Computed values

With PBEsol, we obtain for CuMg₄Pt (space group I422, no. 97) a DOS within ~0.2 eV of EF of 0.432 states/eV per atom, a GH of 29.68 GPa, a Young's modulus (Voigt–Reuss–Hill average) of 78.26 GPa, an elastic stiffness coefficient c11 of 95.66 GPa, an elastic stiffness coefficient c12 of 75.21 GPa and an elastic stiffness coefficient c13 of 41.53 GPa.

With r2SCAN, we obtain for a (101)-oriented Ir₂Sc₃Zn surface (space group P4/mmm, no. 123) (6.1 Å thick) (remark: doubtful) a DOS within ~0.2 eV of EF of 0.939 states/eV per atom.

Calculations on P substituting for As in SrFe2NAs (space group Cmcm) (1 in 6) with r2SCAN yield a DOS within ~0.4 eV of EF of 0.552 states/eV per atom, a spin polarization P close to the Fermi level of -13.72 %, a net μ_spin per cell of 37.31 μB and a largest on-site spin moment of 2.830 μB.

Calculations on a (100)-oriented Ge₂HfSc₂ surface (space group P4/mbm, no. 127) (10.7 Å thick) with HSE06 yield a theoretical electronic band gap of 0.0 eV.

Calculations on Cd₂CuGaS₄ (space group I-42m, no. 121) with HSE06 yield a ρ of 4.561 g/cc, an average nearest-neighbor distance ⟨dNN⟩ of 2.368 Å, a cell parameter a of 5.606 Å, a c lattice constant of 11.27 Å and a S–neighbour distance averaged over the 4 closest atoms of 2.436 Å.

With r2SCAN, we obtain for a neutral Hg vacancy (V_{Hg}) (next to 4 S) in Hg₂S₆SeZn₅ (space group P1, no. 1) (28 atoms/cell) an average displacement of first-nearest-neighbor atoms away from the defect site of -0.141 Å and a displacement d_max of the most displaced host atom of 0.224 Å.

With HSE06, we obtain for BaCa2PSb (space group P4mm) a volume of 38 Å³ per atom.

Calculations on Fe₂NiV (space group P4/mmm, no. 123) with r²SCAN+rVV10 (remark: doubtful) yield a DOS within ~0.4 eV of EF of 0.578 states/eV per atom, a spin polarization P close to the Fermi level of -84.32 % and a largest on-site spin moment of 2.440 μB.

Calculations on neutral interstitial Y (Yᵢ) in AlCuMg₃PdY₃ (space group P3, no. 143) (27 atoms/cell) with HISS yield a DOS within ~0.4 eV of EF of 0.477 states/eV per atom.

Calculations on Ge₂Ni₂PtRh (space group P4mm, no. 99) with MACE-MPA-0 (machine-learned potential) yield a GH of 31.51 GPa, a Young's modulus (Voigt–Reuss–Hill average) of 89.26 GPa, an elastic stiffness coefficient c11 of 214.6 GPa, an elastic stiffness coefficient c12 of 166.1 GPa, an elastic stiffness coefficient c13 of 143.3 GPa and an elastic stiffness coefficient c33 of 272.7 GPa.

With PET-OMat-S (machine-learned potential), we obtain for a (11-20)-oriented BiC₂GeTi₄ surface (space group P-6m2, no. 187) (7.9 Å thick) a surface energy of 1.6 J m⁻².

Calculations on In at the Si position (In_{Si}) in Fe₂GaSi (space group P4/mmm, no. 123) (1 in every 8 substituted) with PBEsol (remark: doubtful) yield a net μ_spin per cell of 2.651 μB.

Calculations on Cu₂Ir₅ (space group Immm, no. 71) with MS-B86bl (remark: doubtful: it includes the strain energy of another functional's geometry) yield a ΔHf of 0.1 eV atom⁻¹.

With r²SCAN+SOC, we obtain for Cu at the Ag position (Cu_{Ag}) (site 3 of 3) in Ag₆SnZn₆ (space group C2/m, no. 12) (1 in every 12 substituted) (remark: doubtful: the cells may differ in a second way, such as a distortion that only some of them made, so their differences needn't come from the stated change) a substitutional energy of 0.1 eV.

Calculations on B at a substitutional site (B_{Ge}) in hexagonal-diamond germanium (space group P6₃/mmc, no. 194) (1 in every 48 substituted) with r²SCAN+rVV10 yield a theoretical energy gap between occupied and unoccupied states of 0.000 eV.

Calculations on CaO₄Ti₂ (space group Cmcm, no. 63) with vdW-DF-cx yield a DOS within ~0.4 eV of EF of 0.419 states/eV per atom.

With BEEF-vdW, we obtain for Fe₃Mg₄Nb₄Ni₄Ru (space group P-43m, no. 215) a DOS within ~0.4 eV of EF of 0.861 states/eV per atom and a mixing energy relative to MgNbRuNi and MgNbFeNi in the F-43m structure of 2.681 meV per atom.

Calculations on S at the Sb position (S_{Sb}) (site 6 of 8) in GaIn₃Sb₄ (space group Cm, no. 8) (1 in every 24 substituted) with r2SCAN (remark: doubtful) yield a substitutional energy of -0.4 eV.

With r2SCAN, we obtain for a neutral Zn vacancy (V_{Zn}) in O₈Si₃Zn₂ (space group C2/m, no. 12) (26 atoms/cell) (remark: doubtful) a net μ_spin per cell of 2 μB.

With SOGGA, we obtain for the (110) surface of zircon-type praseodymium chromate(V) (7.7 Å thick) a net magnetization of 0.5 μ_B/atom.

Calculations on a (110)-oriented AgAuSb surface (space group F-43m, no. 216) (13.6 Å thick) with r2SCAN yield a surface energy of 0.5 J m⁻².

Calculations on Ni substituting for Ge in rutile GeO2 (space group P42/mnm) (1 in 16) with r2SCAN yield a substitutional energy of 3.2 eV.

With PBEsol, we obtain for W at the Nb position (W_{Nb}) (next to 4 C and 2 N) in C₂N₂NbTi₃ (space group Pm, no. 6) (1 in every 4 substituted) a DOS within ~0.4 eV of EF of 0.350 states/eV per atom.

With MACE-MPA-0 (machine-learned potential), we obtain for Cd substituting for Ti in L12 TiPt3 (space group Pm-3m) (1 in 8) a substitutional energy of 1.9 eV.